| Compound | Functional | Remark | Result |
|---|---|---|---|
| one N atom on an unsupported monolayer of h-BN perforated by a six-atom, one-ring pore with 6 singly H-capped rim atoms | RPBE-D3(0) on r2SCAN+rVV10 geometries | r2SCAN+rVV10 missed the one such barrier measured; the atom probably desorbs more easily than it passes; assumes that the spin changes freely; changing places with one of the sheet's atoms may be far easier; a lower state that displaces an atom of the sheet isn't counted; partly strain, at r2SCAN+rVV10's lattice constant | energy barrier for crossing the sheet from the most stable site 1.47 eV |
| Zn adatom on a free-standing GaS monolayer containing a single top-layer S vacancy | rev-vdW-DF2 on r2SCAN+rVV10 geometries | not checked against measurements; a lower state that displaces an atom of the sheet isn't counted | permeation barrier across the sheet, referenced to the lowest-energy site 0.88 eV |
| single Y atom on freestanding h-BN monolayer with a 21.8° tilt grain boundary of pentagon-heptagon (5-7) pairs containing N-N bonds | RPBE on r2SCAN+rVV10 geometries | not checked against measurements; the highest hop lies on one face, not in the crossing | permeation barrier across the sheet, referenced to the lowest-energy site 3.94 eV |
| single Hf atom on freestanding h-BN monolayer with a 21.8° tilt grain boundary of pentagon-heptagon (5-7) pairs containing N-N bonds | RPBE on r2SCAN+rVV10 geometries | not checked against measurements; the highest hop lies on one face, not in the crossing; assumes that the spin changes freely | permeation barrier across the sheet, referenced to the lowest-energy site 4.67 eV |